{"formula": "GaN", "case": "vacancy–arsenic complex (VN–AsN), μ_tot(q = +3) = 0 μB, μ_tot(q = +2) = 1 μB, q = +2 in a metastable atomic configuration", "xc": "DFT-HSE06", "remark": "one charge is never the lowest (negative U); such values missed their lab check", "E_rel (q = +3, from the q = +2 geometry) [eV]": 0.81, "Huang-Rhys parameter for charge state +3, from the relaxed geometry of charge state +2": 38, "effective mode energy in charge state +3, one-dimensional +3/+2 configuration coordinate [meV]": 18, "E_rel (q = +2, from the q = +3 geometry) [eV]": 0.92, "Huang-Rhys parameter for charge state +2, from the relaxed geometry of charge state +3": 41, "effective mode energy in charge state +2, one-dimensional +3/+2 configuration coordinate [meV]": 20}
{"formula": "AlRu", "sg": "Pm-3m", "case": "randomly placed Ge atoms on Al sites, defect-to-lattice-site ratio 11.8:100, corresponding to 24% of the aluminum positions", "xc": "DFT-PBEsol", "g(EF), electronic density of states per atom at the Fermi level [states/(eV atom)]": 0.72}
{"formula": "amorphous In-Zn oxide (In:Zn = 1:5)", "case": "Zn atom (bonded to 3 O; to 4 O without the defect; 1.71 Å from the defect) at an O vacancy with one H 2.7 Å away (charge -1; as H on metal; the missing O was bonded to 4 Zn; the metals nearest to the vacant site are Zn at 1.6 Å, Zn at 1.7 Å, Zn at 1.7 Å, Zn at 2.8 Å and Zn at 3.1 Å)", "xc": "DFT-r2SCAN", "remark": "such values missed their lab check; a learned potential made the glass; metals trap two of the electrons, and in HSE06 such forms are almost never as stable as charge +1", "C_Q (e²qQ/h) of ⁶⁷Zn [MHz]": 16.2, "asymmetry parameter of the nuclear quadrupole interaction": 0.05}
{"formula": "Si on Hf's site near the interface of Hf0.5Zr0.5O2/SiO2 on Si(001)", "case": "0.9 Å into the amorphous Hf0.5Zr0.5O2 from interface 2, the first interface of SiO2 with Hf0.5Zr0.5O2, at a site bonded to 6 O", "xc": "DFT-r2SCAN", "remark": "one site in one model; shallow levels aren't counted", "charge state stable for all Fermi levels in the Si band gap [e]": 0.00}
{"formula": "zircon-type HfSiO4", "case": "nitrogen–aluminum complex (NO–AlSi), charge +1, spin 1/2, about C1 symmetry, nucleus: Al with 3 O at 1.69 to 1.71 Å and 1 N at 1.94 Å, part of the defect, 1.94 Å from the atom with the most spin", "xc": "DFT-HSE06", "remark": "this charge is never the stable one; the isotropic part lacks core polarization", "²⁷Al isotropic hyperfine coupling constant [MHz]": -19.9, "²⁷Al anisotropic hyperfine constant b (A∥ = a + 2b) [MHz]": 0.57}
{"formula": "borophosphosilicate glass with three B and two P to 14 Si (modelled as Si28B6P4O75)", "case": "reaction B-O + H2S → B-SH + H-O of one molecule with one B-O bond, at one 1.35 Å bond picked as typical, with the attacked B bonded to 3 O, and the leaving O to 1 B and 1 Si at an angle of 142° to the bond", "xc": "r2SCAN on r2SCAN+rVV10 geometries", "remark": "the same calculation in r2SCAN+rVV10 missed its lab check on reaction energies; the glass is a bond-switching model", "ΔEr with respect to the isolated gas molecule and the empty glass host (exothermic if < 0) [eV]": 1.20}
{"formula": "amorphous multicomponent oxide with In, Ga and Zn cations in a mole ratio of 2:1:2", "case": "O atom (bonded to 3 In and 1 Zn at 2.06 to 2.23 Å), defect-free, melt-quenched sample 6", "xc": "r2SCAN with semicore states", "remark": "such values missed their lab check; a learned potential made the glass", "¹⁷O quadrupole coupling constant (C_Q) [MHz]": -3.44}
{"formula": "pristine Cu(111)", "case": "one impact of a neutral 25 eV Ne atom, incidence: normal, impact parameters: 0.71 Å and 1.90 Å (two first-layer Cu atoms), slab temperature: 0 K, depth origin: topmost host atom, positive downward", "xc": "r2SCAN molecular dynamics", "remark": "the pseudopotentials make the closest collision's repulsion too low; one trajectory, not a mean", "kinetic energy of the target slab 28.4 fs into the simulation [eV]": 10.24, "kinetic energy of the target slab 36.7 fs into the simulation [eV]": 10.62, "kinetic energy of the target slab 44.2 fs into the simulation [eV]": 9.35, "kinetic energy of the target slab 51.3 fs into the simulation [eV]": 9.04, "kinetic energy of the target slab 65 fs into the simulation [eV]": 7.19, "kinetic energy of the target slab 71.9 fs into the simulation [eV]": 6.49}
{"formula": "O vacancy near the interface of a SiO2 layer on the polar faces of Al0.25Ga0.75N", "case": "2.6 Å into the amorphous SiO2 from interface 1, the metal face, (0001), of Al0.25Ga0.75N against SiO2, at a site bonded to 2 Si, Fermi level at the VBM of Al0.25Ga0.75N, against O2 molecules", "xc": "HISS", "remark": "one site in one model; not checked against measurements", "formation energy for a defect charge of +2 [eV]": 1.71, "formation energy for a defect charge of +1 [eV]": 3.91, "formation energy for a defect charge of 0 [eV]": 5.24}
{"formula": "a-InGaZnO4 (cooling rate 3 K/ps)", "case": "O atom (neighbours Ga at 1.81 Å (which has 4 O), In at 2.05 Å (5 O), In at 2.13 Å (6 O)), melt-quench model no. 7, without defects, 1 eV smearing, energy calibration from the experimental ZnO peak position", "xc": "r2SCAN with a full core hole", "remark": "such values missed their lab check; a learned potential made the glass", "rising-edge energy at 0.25 Mb in the O K-edge absorption spectrum [eV]": 531.91, "O K-edge XAS centroid (528–548 eV) [eV]": 538.41, "oxygen K-shell absorption peak energy Ep (only peak) [eV]": 536.1}
{"formula": "reaction Al(CH3CH(CH2)CH3)2(Me-amd)* → Al(CH3CH(CH2)CH3)2* + Me-amd* on Al-terminated Ni2Al3(10-11)", "case": "Me-amd: N,N'-dimethylacetamidinate", "xc": "rev-vdW-DF2", "remark": "this method puts whole depositions too far uphill", "reaction energy at infinite separation of the adsorbed species [eV]": -0.33}
{"formula": "α-cristobalite SiO2(101) with 4.9 Si-H per nm²", "case": "C atom (in C5H9O2; bonded to 3 H and C; one of 2 alike) of reacted acetylacetone (enol) (turned into C5H9O2 (with H from the slab, on Si)), coverage 0.61 per nm²", "xc": "r2SCAN on r2SCAN+rVV10 geometries", "remark": "other products may be lower", "Bader charge on C in the ground state [e]": 0.01, "QTAIM charge of C in the presence of the core hole, including the hole's charge [e]": -1.09, "number of electrons gained by the adsorbate on core-hole formation from Bader analysis, which overestimates the charge transfer": 0.06}
{"formula": "gaseous ZnCl2(PH3)", "case": "name: dichloro(phosphine)zinc", "xc": "binary-encounter-Bethe (BEB) theory on G0W0 levels//ωB97X-D3(BJ)", "remark": "not checked against measurements", "electron kinetic energy at the ionisation cross-section peak (E_peak) [eV]": 71}
{"formula": "Zn-doped tetragonal (P42/nmc) Hf0.5Zr0.5O2 with Zn on 3.12% of cation sites and compensating vacancies on 1.56% of O sites", "case": "epitaxially strained to the (111) plane of the polar phase at +2% biaxial strain, in its own lowest-energy orientation, single Zr16Hf15ZnO63 SQS", "xc": "DFT (LDA)", "remark": "not checked against measurements; the tetragonal cell is distorted, and is tetragonal only on average", "shortest edge length of the pseudo-cubic unit cell [angstrom]": 5.043, "intermediate pseudocubic lattice parameter [angstrom]": 5.060, "longest pseudocubic axis [angstrom]": 5.148}
{"formula": "rutile TiO2", "sg": "P4_2/mnm", "case": "hydrogen interstitial (H_i), overall spin moment 0 μB when the defect charge is +1, 1 μB when it is 0", "xc": "DD-r2SCAN", "remark": "depends on the cell's size; such values missed their lab check", "E_rel (q = +1, from the q = 0 geometry) [eV]": 0.89, "Huang-Rhys parameter for charge state +1, from the relaxed geometry of charge state 0": 22, "effective mode energy in charge state +1, one-dimensional +1/0 configuration coordinate [meV]": 33, "effective mode energy in charge state 0, one-dimensional +1/0 configuration coordinate [meV]": 29}
{"formula": "amorphous Ga-Zn-O with Ga:Zn = 2:1", "case": "O atom (neighbours Ga at 1.82 Å (which has 4 O), Ga at 1.92 Å (5 O), Ga at 1.94 Å (4 O); 2.7 Å from the defect) at an O vacancy (charge 0; the missing O was bonded to 2 Ga and 1 Zn; nearest metals Zn at 1.5 Å, Ga at 1.6 Å, Ga at 1.8 Å, Ga at 3.1 Å and Ga at 3.3 Å)", "xc": "LAK with a full core hole on r2SCAN geometries", "remark": "such values missed their lab check; a learned potential made the glass", "shift in the O K-edge absorption threshold with respect to the same atom without the defect [eV]": -0.45, "defect-induced shift of the same atom's O K-edge absorption centroid [eV]": 0.04}
{"formula": "SiF3CH3 adsorbed on Si/Ti-terminated Ti5Si3(0001)", "xc": "rev-vdW-DF2", "remark": "the program warned about an electronic state", "ΔZPVE on adsorption [eV]": -0.02, "net Bader charge of the adsorbate [e]": -1.18, "Δφ on adsorption at 1.44 nm² per adsorbate [eV]": 0.01, "largest harmonic frequency of the adsorbed species [cm^-1]": 3056}
{"formula": "adsorbate-free (111) surface of CoSi2 with Si/Co/Si as its top three atomic layers", "case": "Cl atom (bonded to Si and Co of the surface; one of 2 alike) of intact adsorbed SnCl4, 0.91 nm⁻² coverage", "xc": "r2SCAN ΔSCF on r2SCAN+rVV10 geometries", "remark": "its lab check passed, but had no case like this; partly dissociated, with a bond stretched by over 18%; at best metastable, as a reacted form is lower", "Cl 2p3/2 core-level binding energy relative to EF (calibrated against one experimental peak) [eV]": 198.84}
{"formula": "clean wz-ZnO(10-10) surface", "case": "Zr atom (in C9H17N2Zr; bonded to 2 N and 5 C, and to 2 O of the surface) of the adsorbed product of the step ZrCp(NMe2)3 → Zr(C5H5)(NMe2)2* + NMe2*, 0.75 nm⁻² coverage", "xc": "r2SCAN+rVV10", "remark": "the product may have lower forms", "Zr–N bond length [angstrom]": 2.30, "length of the shortest zirconium–carbon bond [angstrom]": 2.54, "longest Zr-C bond distance [angstrom]": 2.56, "length of the Zr-O bond to the substrate [angstrom]": 2.09, "vertical offset Δz from the highest non-H atom of the pre-adsorption surface [angstrom]": 1.6}
{"formula": "sphalerite-type ZnO with Se on 8.33% of the anion positions", "case": "no applied stress or strain, modeled with a Zn48O44Se4 cell", "xc": "r2SCAN+rVV10", "remark": "not checked against measurements", "lattice parameter a [angstrom]": 4.622}
{"formula": "Ge/Zn(0001) (single adatom)", "xc": "transition-state theory on PBEsol with r2SCAN+rVV10's prefactor", "remark": "the same calculation in r2SCAN+rVV10 missed its lab check on barriers", "hopping rate per path in the easiest direction at 25 °C [s⁻¹]": 3.9e+10, "hopping rate per path in the easiest direction at 100 °C [s⁻¹]": 9.2e+10}
{"formula": "Ti substituting for Mo at the coincidence interface of tetragonal MoSi2(110) with Ti-terminated TiN(111)", "case": "solute replacing the most compressed Mo atom, one per 0.71 nm², 4:9 surface-cell coincidence, 0.1° rotation, strain on TiN 0.9% and 0.6%", "xc": "DFT-r2SCAN", "remark": "not checked against measurements; an idealized interface, with no sites tried inside the TiN; may not be fully relaxed", "segregation energy relative to a substitutional site in bulk MoSi2 (negative = favorable segregation) [eV]": -0.08}
{"formula": "Si3N4 on the polar faces of Al0.25Ga0.75N", "case": "Al atom (bonded to 1 H at 1.76 Å and 4 N at 1.93 to 1.98 Å; bonded to the added H; 5.8 Å into the Al0.25Ga0.75N from the interface at the metal face (0001) of Al0.25Ga0.75N) at interstitial H (charge -1; 5.1 Å into the Al0.25Ga0.75N from the interface at the metal face (0001) of Al0.25Ga0.75N) in a stack", "xc": "HSE06 ΔSCF", "remark": "atoms' shifts narrowly missed their lab check; one small model of the interface; the frozen core made Al's shifts 12% off in test molecules", "Al 2p BE shift vs. the same atom without the defect [eV]": -0.66}
{"formula": "ZrHfO4", "sg": "P2_1", "case": "substitutional potassium on the zirconium site (KZr), atomically ordered alloy", "xc": "DD-RSH-CAM", "ε(1+/1-) − Ev [eV]": 1.90, "Ec − ε(1+/1-) [eV]": 4.82}
{"formula": "second intermediate in the aqueous cleavage of the Si-N bond of SiF2-NH in the ring SiF2NH(SiH2NH) (a cluster model of silicon nitride) by water (helped by H3PO4)", "case": "3 further explicit waters, etchant at 1 mol/L, associative path; at this point: adduct", "xc": "ωB97M-V/SMD//B3LYP-D4", "Wiberg bond order (WBO) of the silicon–nitrogen bond to the leaving group": 0.79, "IAO charge on the central Si atom [e]": 1.92, "leaving N atom charge (IAO) [e]": -1.19, "Wiberg bond order (WBO) of the new silicon–oxygen bond": 0.64}
{"formula": "ZnTe", "sg": "F-43m", "case": "O on Te's site, neutral, O relaxed off the site", "xc": "r2SCAN + T-matrix and Boltzmann transport", "remark": "this method missed its lab check", "n_defect for a 10% reduction in κL at 300 K [cm^-3]": 5e+18, "n_defect for a 50% reduction in κL at 300 K [cm^-3]": 7.4e+19}
{"formula": "4-atom Pd cluster on TiN(111) terminated by a complete O layer at the positions of the next N layer", "case": "most stable cluster geometry obtained, surface reaction not included", "xc": "RPBE", "remark": "the same calculation in r2SCAN+rVV10 missed its lab check; this method wrongly makes the bulk metal magnetic; an idealized termination", "excess energy per atom relative to the bulk metal [eV]": 1.47}
{"formula": "gas-phase Sb(N(CH3)2)3 + HI → Sb(N(CH3)2)2I + HN(CH3)2", "xc": "PW6B95-D3(BJ)//ωB97X-D3(BJ)", "molar reaction enthalpy ΔrH at T = 298 K [kJ mol⁻¹]": -107.1}
{"formula": "amorphous Ga-Zn oxide (Ga:Zn = 5:1)", "case": "O atom (bonded to 2 Ga and 1 Zn; 3.27 Å from the defect) at interstitial H (charge +1; as a hydroxyl; nearest metals Ga at 2.4 Å, Ga at 2.5 Å, Ga at 2.5 Å, Zn at 3.0 Å and Ga at 3.1 Å)", "xc": "LAK on r2SCAN geometries", "remark": "such values missed their lab check; a learned potential made the glass", "¹⁷O quadrupole coupling constant (C_Q) [MHz]": -4.24}
{"formula": "Ge(110) surface with each topmost Ge atom bonded to one H atom", "case": "etch step Br2(g) → Br (on a further Ge) + Br (on the site's own Ge), with the surface's Ge-Ge and Ge-Ge parted, and Ge-H formed (the first reaction of Br2 near the Ge-Ge chain bond of (*Ge)(*GeH)2GeH), lateral cell size: 1.36 nm²", "xc": "r2SCAN+rVV10", "ZPE(TS) − ZPE(adsorbed reactant) [eV]": -0.03, "zero-point energy difference, transition state minus isolated reactants [eV]": -0.04, "ZPE correction to the reactant adsorption energy [eV]": -0.01, "ZPE correction to ΔE_rxn (product relative to separated reactants) [eV]": -0.01}
{"formula": "NbSi2", "sg": "P6_222", "case": "vacancy-mediated silver diffusion, substituting for Si, as a complex with a vacant Si site", "xc": "DFT-r2SCAN", "remark": "this method missed its lab check", "activation energy for diffusion with a frozen-in vacancy concentration [eV]": 0.74}
{"formula": "CdTe (F-43m) with Li on 1.56% of the Cd sites (2.3×10²⁰ cm⁻³)", "case": "periodic array of neutral dopants, at the undoped r2SCAN+rVV10 lattice", "xc": "DFT-r2SCAN", "remark": "not checked against measurements", "mean normal strain (εxx + εyy + εzz)/3 on freeing the cell [%]": -0.097, "lattice strain Δa/a0 normalised by the number of dopant atoms per unit volume [Å3]": -4.31, "calculated band gap change due to dopant-induced lattice strain alone [eV]": 0.009}